1. Ti(HF)NF3(a) → TiNF3(a) + HF(a), TiN(100), N/Ti termination: harmonic transition-state theory on optB88-vdW//rev-vdW-DF2 (remark: the same calculation in rev-vdW-DF2 missed its lab check on barriers; freeing the products takes more than this barrier; a reactant or product has no intact minimum) log10 k_f(200 °C) in s⁻¹ 8.8, log10 k_f(300 °C) in s⁻¹ 9.6, log10 k_f(400 °C) in s⁻¹ 10.1
2. amorphous In-Zn mixed oxide with a molar In-to-Zn ratio of 5:1, O atom (bonded to 4 In at 2.16 to 2.29 Å), pristine, quenched model 2: r2SCAN with semicore states (remark: such values missed their lab check; a learned potential made the glass; the sign means little, as η is near 1) ¹⁷O C_Q 1.47 MHz
3. trigonal divanadium nitride [P-31m], Cu solute, chemical potentials bounded by the elemental phases or spontaneous vacancy formation, competing compounds not considered: optB86b-vdW on r2SCAN geometries (remark: not checked against measurements) Q_int (equilibrium, V-rich, from the most stable site) 3.04 eV, Q_int (equilibrium, N-rich, from the most stable site) 4.68 eV
4. amorphous TiO2 with 4.1 OH/nm², reaction EtOH → OEt* + H* (by O-H scission; EtOH = ethanol), at a gas pressure of 10 Pa, in a 1.46 nm² simulation cell: transition-state theory on optB88-vdW//r2SCAN+rVV10 (remark: r2SCAN+rVV10 missed its lab check on sticking probabilities; one patch of a glass that a learned potential made; the product can fall back, so it assumes a further step that takes 1 s; the saddle may be that of another motion; with estimated vibrations) lg(r_net / s⁻¹) per site, competing pathways excluded, T = 150 °C -4.9, lg(r_net / s⁻¹) per site, competing pathways excluded, T = 250 °C -6.3, lg(r_net / s⁻¹) per site, competing pathways excluded, T = 350 °C -7.3, lg(r_net / s⁻¹) per site, competing pathways excluded, T = 450 °C -8.0
5. non-crystalline In–Ga–Zn oxide with [In]:[Ga]:[Zn] = 1:1:2, O atom (bonded to 1 Ga and 2 Zn; to 1 In, 1 Ga and 2 Zn without the defect; 2.45 Å from the defect) at an O vacancy (charge +2; the missing O was bonded to 1 In, 1 Ga and 2 Zn; nearest metals Zn at 2.4 Å, Zn at 2.4 Å, Ga at 2.6 Å, Zn at 3.3 Å and Ga at 3.4 Å): DFT-r2SCAN (remark: such values missed their lab check; a learned potential made the glass; includes a lasting rearrangement of the glass) ¹⁷O C_Q 4.49 MHz, quadrupole asymmetry parameter η 0.53
6. anatase TiO2 with 2 B for Ti and 1 O vacancy in 16 formula units, lowest arrangement found, stress-free, space group P-1: DFT-PBEsol (remark: not checked against measurements) min. optical phonon freq. at Γ (47 atoms/cell, no NAC) 62 1/cm, highest long-wavelength optical phonon frequency (47-atom cell, no longitudinal-transverse splitting) 1321 1/cm
7. fcc Cu(111) / Pnma Ru2Si(010) junction, written bottom/top, 20:3 surface unit cells matched, mismatch strain up to 1.8%, each crystal twisted by 2° from the previous one (close-packed rows): DFT-r2SCAN (remark: an idealized interface) net sheet charge density of the lower Cu (Bader partitioning) 0.2 e/nm², net Bader charge per unit area on the top Ru2Si -0.2 e/nm²
8. free-standing (100) slab of monoclinic (P21/c) ZrO2 with 6 cation layers, +1.5% in-plane biaxial strain, unpassivated: HSE06 on r2SCAN+rVV10 geometries (remark: not checked against measurements) specific surface energy (mean of both faces, relative to the equally strained crystal) 1.57 J m⁻², energy relative to the unstrained bulk monoclinic (P21/c) phase 488.2 meV per cation, excess energy of the equally strained parent bulk over the zero-strain bulk monoclinic polymorph (P21/c) 21.7 meV per cation, size of the vacuum-level shift from one face to the other 0.00 eV
9. amorphous Ta2O5 with 4.7 OH/nm², reaction [C4H9O3P]H* + MoCl5 → [C4H9O3P]MoCl4* + HCl at a full inhibitor layer of butylphosphonic acid (bound by BuPO3H2 + OH* → PC4H10O3* + H2O; 4.7 per nm²), less one molecule per cell,, at a gas pressure of 10 Pa, in a 1.27 nm² simulation cell: transition-state theory on HSE06-D3(BJ)//r2SCAN+rVV10 (remark: not checked against measurements; a chelated product may be lower; from a constrained structure, not a true saddle; one patch of a glass that a learned potential made; the products lie above the transition state; the reference layer relaxed to a lower form; the separated products may be too high; the slab has a lower form; with estimated vibrations) lg(r_net / s⁻¹) per site, competing pathways excluded, T = 250 °C 4.1, lg(r_net / s⁻¹) per site, competing pathways excluded, T = 400 °C 4.0, lg(r_net / s⁻¹) per site, competing pathways excluded, T = 550 °C 3.7
10. interstitial O in amorphous In-Ga-O with an In/Ga atomic ratio of 1/2, site geometry at q = 0: peroxide, O(1)–Ga 1.88, 2.12 Å, O(2)–Ga 2.00, 2.01 Å, E_F = E_C, ½O2 reference: DFT-r2SCAN (remark: a learned potential made the glass; not checked against measurements, and a related check on crystals missed; one site in one model) defect formation energy E^f[X^q] for q = 0 0.90 eV
11. gas-phase ligand exchange Al(CH3CH(CH3)O)(CH3)2 + SiH2Cl2 → Al(CH3CH(CH3)O)(CH3)Cl + SiH2ClCH3: r2SCAN-D4//ωB97X-D3(BJ) (remark: not checked against measurements) enthalpy of reaction at 298 K -81.2 kJ/mol
12. gas-phase dissociation Ru(cod)(CO)3⁺ → Ru(cod)(CO)2⁺ + CO, cod: 1,5-cyclooctadiene: ωB97M-V//ωB97X-D3(BJ) (remark: not checked against measurements) ΔE_diss(0 K) 0.99 eV
13. gaseous RuFCl2, name: dichlorofluororuthenium: ωB97M-V//ωB97X-D3(BJ) (remark: a ground state's spin is unsure) energy change of the cation on relaxation from the neutral geometry -0.17 eV
14. the gas-phase reaction [InCl2(NMe2)]2 → 2 InCl2(NMe2): CCSD(T)//PBE0-D3(BJ) (remark: not checked against measurements) heat of dissociation at 298 K 259.0 kJ/mol
15. gaseous SiHBr3: PBE0-D3(BJ) dipole moment 0.62 D, HOMO level -8.55 eV, calculated HOMO–LUMO gap 7.35 eV, ZPE correction to the electronic energy 32.9 kJ/mol, S°_298 348 J/(mol K), harmonic vibrational frequency of the most intense IR band 764 1/cm
16. decomposition of surface-bound AlH2Cl to surface-bound AlH2 and chlorine adatom on Ir(111): rev-vdW-DF2 (remark: this method missed its lab check; the barrier may be far too high, as the path may not begin at the reactant's lowest pose) E_TS relative to the gas-phase reactant -2.80 eV
17. the gas-phase dissociative ionization e⁻ + InMe3(NCMe) → InMe2(NCMe) + CH3⁺ + 2 e⁻, NCMe: acetonitrile: ωB97M-V//ωB97X-D3(BJ) (remark: not checked against measurements) thermochemical reaction threshold ΔE(0 K) 12.58 eV
18. reaction of H3PO4 with Si(OH)3–OSi(OH)3 (model compound for SiO2) that cleaves the Si–O linkage in aqueous solution, 3 added explicit waters, c(etchant) = 1 mol/L, along the associative path: LC-ωPBE-D3(BJ)/SMD//B3LYP-D4 (remark: this method missed its lab check) Gibbs free energy of the reactant complex relative to the separated reactants at 25 °C 15.1 kJ/mol, ΔG of the first intermediate (adduct) vs. separated reactants at 25 °C 58.4 kJ/mol, G(INT2, adduct) − G(separated reactants) at 25 °C 73.5 kJ/mol, Gibbs free energy of the product complex relative to the separated reactants at 25 °C 21.3 kJ/mol
19. am-Ga2O3, O atom (bonded to 2 Ga; 3.90 Å from the defect) at an O vacancy holding one H (charge -1; as H on metal; the missing O was bonded to 3 Ga; nearest metals Ga at 1.7 Å, Ga at 1.8 Å, Ga at 2.5 Å, Ga at 3.0 Å and Ga at 3.7 Å): DFT-r2SCAN (remark: such values missed their lab check; a learned potential made the glass; metals trap two of the electrons, and in HSE06 such forms are almost never as stable as charge +1; the sign means little, as η is near 1) ¹⁷O C_Q -5.00 MHz, quadrupole asymmetry parameter η 0.91
20. Σ29 (520)[001] symmetric tilt grain boundary in fcc Au: PBEsol + SOC + Landauer transport (remark: the same calculation in r2SCAN missed its lab check) RA 0.313 fΩ m², electron reflection coefficient R (mean) 21.8 %, areal Landauer conductance 0.6967 ×10¹⁵ S/m²
21. first transition state in the aqueous cleavage of the Si-Si bond of SiF3-SiH3 (a cluster model of silicon) by water, 3 further explicit waters, in pure water, associative path; at this point: Si-O forms and H transfer: ωB97M-V/SMD//B3LYP-D4 Wiberg bond order between the central Si and the leaving Si 0.91, central Si atomic charge (IAO) 1.67 e, IAO charge on the leaving Si 0.31 e, Wiberg index for the partially formed Si-O bond 0.23
22. the product complex of the gas-phase protolysis Ir(MeCp)(chd) + N2H4 → Ir(NH2NH)(chd) + MeCpH, singlet; MeCpH: 1-methylcyclopentadiene, chd: 1,3-cyclohexadiene: ωB97M-V//ωB97X-D3(BJ) (remark: not checked against measurements) ΔH(298 K) relative to separated reactants 87.8 kJ/mol
23. fragmentation of adsorbed SiF3N(CH3)2 into N(CH3)2 and SiF3 adspecies on Si-terminated t-MoSi2(112): optB88-vdW//rev-vdW-DF2 (remark: the same calculation in rev-vdW-DF2 missed its lab check) energy barrier for the surface reaction from the adsorbed initial state 0.66 eV, E_TS relative to the gas-phase reactant -0.23 eV
24. CH3CHNCH3 on MnP-type RhSi(011), Si-terminated, in the b < a < c axis setting: rev-vdW-DF2 shortest adsorbate-to-substrate N–Si bond distance 1.91 Å, d_C–C of the adsorbed species 1.48 Å, r_max(C–N), adsorbate-internal bonds 1.47 Å